tetragonal YFeRhGe2 (I-4m2, no. 119) was studied in DFT (r2SCAN), where its 4d-projected electron count per Y site in the occupied bands equals 2.1, its barycentre of the filled part of the Y 4d band referenced to the Fermi energy equals -2.82 eV, its 3d-projected electron count per Fe site in the occupied bands equals 6.7, its barycentre of the filled part of the Fe 3d band referenced to the Fermi energy equals -3.08 eV, its 4d-projected electron count per Rh site in the occupied bands equals 8.4 and its barycentre of the filled part of the Rh 4d band referenced to the Fermi energy equals -3.01 eV. BaY2F8 (I-42m) was studied in DFT (r2SCAN), where its 5p-projected electron count per Ba site in the occupied bands equals 5.9, its band center ε_5p − E_VBM of occupied Ba states equals -7.85 eV, its 4d-projected electron count per Y site in the occupied bands equals 1.0, its band center ε_4d − E_VBM of occupied Y states equals -1.65 eV, its 2p-projected electron count per F site in the occupied bands equals 5.6 and its band center ε_2p − E_VBM of occupied F states equals -0.95 eV. Within DFT (r2SCAN), stannite Cu2FeSnS4 is found to have a 5p-projected electron count per Sn site in the occupied bands of 2.0, a 3p-projected electron count per S site in the occupied bands of 4.8 and a band center ε_3p − E_VBM of occupied S states of -4.29 eV. monoclinic Na3Mg2NpSe6 (C2/m, no. 12) was studied in DFT (r2SCAN), where its 6d-projected electron count per Np site in the occupied bands equals 2.5, its 5f-projected electron count per Np site in the occupied bands equals 3.9, its band center ε_5f − E_VBM of occupied Np states equals -0.82 eV, its 4p-projected electron count per Se site in the occupied bands equals 4.9 and its band center ε_4p − E_VBM of occupied Se states equals -1.59 eV.